{"compound": "orthorhombic AlGaN₅Sc₃", "space_group": "No. 44", "system": "+2.25% (010) biaxial strain", "method": "MACE-MPA-0 (machine-learned potential)", "strain energy [meV/atom]": 12.80, "average in-plane stress (σxx + σyy)/2 (tensile > 0) [GPa]": 8.190}
{"compound": "orthorhombic Hf₂N₄RuZr", "space_group": "No. 47", "system": "+1.6% (001) biaxial strain", "method": "PET-MAD-S 1.6 (machine-learned potential)", "strain energy [meV/atom]": 7.653, "average in-plane stress (σxx + σyy)/2 (tensile > 0) [GPa]": 6.728}
{"compound": "rhombohedral Ge₃Si₇", "space_group": "No. 160", "system": "+1.5% (0001) biaxial strain", "method": "PET-OMat-S (machine-learned potential)", "strain energy [meV/atom]": 5.515, "average in-plane stress (σxx + σyy)/2 (tensile > 0) [GPa]": 2.693}
{"compound": "RuRhCo2", "space_group": "C2/m", "system": "+2% biaxial strain in the (100) plane, other dimensions held", "method": "PET-OMat-S (machine-learned potential)", "strain energy [meV/atom]": 14.12, "average in-plane stress (σxx + σyy)/2 (tensile > 0) [GPa]": 8.662}
{"compound": "cubic O₃W", "system": "ε = +1.6% along [001], all other strain components zero", "method": "PBEsol", "strain energy [meV/atom]": 6.502, "longitudinal stress in uniaxial tension (+) or compression (−) [GPa]": 9.630}
{"compound": "L12-ordered Fe₃Pt", "system": "ε = +2% along [001], all other strain components zero", "method": "MEAM (force field)", "strain energy [meV/atom]": 3.647, "longitudinal stress in uniaxial tension (+) or compression (−) [GPa]": 4.565}
{"compound": "4H-CSi", "system": "-3% (0001) biaxial strain", "method": "LDA", "strain energy [meV/atom]": 38.33, "average in-plane stress (σxx + σyy)/2 (tensile > 0) [GPa]": -20.96}
{"compound": "Ti3InN", "space_group": "Pm-3m", "system": "+2.25% uniaxial strain along [110], other dimensions held", "method": "PBEsol", "strain energy [meV/atom]": 3.937, "longitudinal stress in uniaxial tension (+) or compression (−) [GPa]": 4.258}
{"compound": "orthorhombic AlLaO₃", "space_group": "No. 74", "system": "+3.6% biaxial (001) strain at constant perpendicular cell length", "method": "PBEsol", "strain energy [meV/atom]": 36.91, "average in-plane stress (σxx + σyy)/2 (tensile > 0) [GPa]": 14.23}
{"compound": "orthorhombic CoFeNi", "space_group": "No. 44", "system": "+0.5% uniaxial strain parallel to [010]", "method": "EAM (force field)", "strain energy [meV/atom]": 0.074, "longitudinal stress in uniaxial tension (+) or compression (−) [GPa]": 0.416}
{"compound": "ZrSiC2", "space_group": "P3m1", "system": "+3% uniaxial strain along [1-100], other dimensions held", "method": "PBE", "strain energy [meV/atom]": 9.624, "longitudinal stress in uniaxial tension (+) or compression (−) [GPa]": 7.551}
{"compound": "Hf3ZrO8", "space_group": "Amm2", "system": "-2.4% uniaxial strain along [010]", "method": "LDA", "remark": "doubtful: it includes the strain energy of another functional's geometry", "strain energy [meV/atom]": 3.241}
{"compound": "orthorhombic Ba₂O₉SrTi₃", "space_group": "No. 25", "system": "ε = +1% along [100], all other strain components zero", "method": "rigid-ion Morse (force field)", "remark": "doubtful", "strain energy [meV/atom]": 0.888, "longitudinal stress in uniaxial tension (+) or compression (−) [GPa]": 2.228}
{"compound": "ZnIn2Te4", "space_group": "I-4", "system": "+0.8% biaxial strain in the (001) plane", "method": "PBE+D3", "strain energy [meV/atom]": 0.555, "average in-plane stress (σxx + σyy)/2 (tensile > 0) [GPa]": 0.322}
{"compound": "monoclinic Al₂Ga₆NP₇", "space_group": "No. 6", "system": "-0.8% (100) biaxial strain", "method": "GFN1-xTB (tight binding)", "strain energy [meV/atom]": 1.207, "average in-plane stress (σxx + σyy)/2 (tensile > 0) [GPa]": -1.161}
{"compound": "rhombohedral CoFe₈Mn₃", "space_group": "No. 155", "system": "ε = -2.25% along [1-100], all other strain components zero", "method": "PET-OMat-S (machine-learned potential)", "strain energy [meV/atom]": 6.919, "longitudinal stress in uniaxial tension (+) or compression (−) [GPa]": -9.973}
{"compound": "hexagonal-diamond Ge", "space_group": "P63/mmc", "system": "+1.2% biaxial strain in the (10-10) plane", "method": "PET-OMat-S (machine-learned potential)", "strain energy [meV/atom]": 2.487, "average in-plane stress (σxx + σyy)/2 (tensile > 0) [GPa]": 1.385}
{"compound": "tetragonal Al₄BaPbTe₈", "space_group": "No. 89", "system": "+3% biaxial (001) strain at constant perpendicular cell length", "method": "SevenNet-l3i5 (machine-learned potential)", "strain energy [meV/atom]": 9.828, "average in-plane stress (σxx + σyy)/2 (tensile > 0) [GPa]": 1.385}
{"compound": "orthorhombic O₈Ti₃Zr", "space_group": "No. 21", "system": "ε = +1.5% along [010], all other strain components zero", "method": "PBE", "strain energy [meV/atom]": 1.369, "longitudinal stress in uniaxial tension (+) or compression (−) [GPa]": 2.829}
{"compound": "AlTaO4", "space_group": "Cmc21", "system": "+2.25% shear strain between [001] and [010]", "method": "PBEsol", "strain energy [meV/atom]": 1.858, "τ [GPa]": 2.229}
{"compound": "YRe2SiC", "space_group": "Cmcm", "system": "+0.75% uniaxial strain along [100]", "method": "PET-OMat-S (machine-learned potential)", "strain energy [meV/atom]": 0.452, "longitudinal stress in uniaxial tension (+) or compression (−) [GPa]": 1.335}
{"compound": "Cd2ZnSe3", "space_group": "I-4m2", "system": "+3% biaxial strain in the (001) plane", "method": "PET-OMat-S (machine-learned potential)", "strain energy [meV/atom]": 7.292, "average in-plane stress (σxx + σyy)/2 (tensile > 0) [GPa]": 1.393}
{"compound": "rhombohedral Cu₃NiPt", "space_group": "No. 160", "system": "+1% (0001) biaxial strain", "method": "EAM (force field)", "strain energy [meV/atom]": 1.871, "average in-plane stress (σxx + σyy)/2 (tensile > 0) [GPa]": 2.379}
{"compound": "InGa4P4Sb", "space_group": "R3m", "system": "-1% uniaxial strain along [0001]", "method": "r²SCAN", "strain energy [meV/atom]": 1.077, "longitudinal stress in uniaxial tension (+) or compression (−) [GPa]": -1.458}
{"compound": "rhombohedral Li₂NbO₆Ta", "space_group": "No. 148", "system": "+1.5% uniaxial strain parallel to [1-100]", "method": "PBE", "strain energy [meV/atom]": 1.473, "longitudinal stress in uniaxial tension (+) or compression (−) [GPa]": 3.174}
{"compound": "monoclinic Cd₆Se₅Te", "space_group": "No. 8", "system": "+1.6% biaxial (100) strain at constant perpendicular cell length", "method": "PET-MAD-S 1.6 (machine-learned potential)", "strain energy [meV/atom]": 4.712, "average in-plane stress (σxx + σyy)/2 (tensile > 0) [GPa]": 1.518}
{"compound": "SnMgO2", "space_group": "P21/m", "system": "-1.5% biaxial strain in the (001) plane, other dimensions held", "method": "PET-OMAD-S (machine-learned potential)", "strain energy [meV/atom]": 1.547, "average in-plane stress (σxx + σyy)/2 (tensile > 0) [GPa]": -1.111}
{"compound": "tetragonal O₂Zr", "space_group": "No. 137", "system": "-1.2% (001) biaxial strain", "method": "CHGNet 0.3.0 (machine-learned potential)", "strain energy [meV/atom]": 4.114, "average in-plane stress (σxx + σyy)/2 (tensile > 0) [GPa]": -5.018}
{"compound": "ScInAl2N4", "space_group": "I-4", "system": "-1% biaxial strain in the (001) plane", "method": "LDA", "strain energy [meV/atom]": 1.431, "average in-plane stress (σxx + σyy)/2 (tensile > 0) [GPa]": -1.917}
{"compound": "cubic GaMo₄Se₈", "system": "+1.6% biaxial (001) strain at constant perpendicular cell length", "method": "PET-OMat-S (machine-learned potential)", "strain energy [meV/atom]": 5.208, "average in-plane stress (σxx + σyy)/2 (tensile > 0) [GPa]": 2.412}
{"compound": "rutile O₂Sn", "system": "+2.25% [100]/[001] shear strain", "method": "LDA", "remark": "doubtful: it includes the strain energy of another functional's geometry", "strain energy [meV/atom]": 1.562}
{"compound": "FeB-type HfSi", "system": "-1.2% (100) biaxial strain", "method": "PET-OMat-S (machine-learned potential)", "strain energy [meV/atom]": 4.153, "average in-plane stress (σxx + σyy)/2 (tensile > 0) [GPa]": -3.259}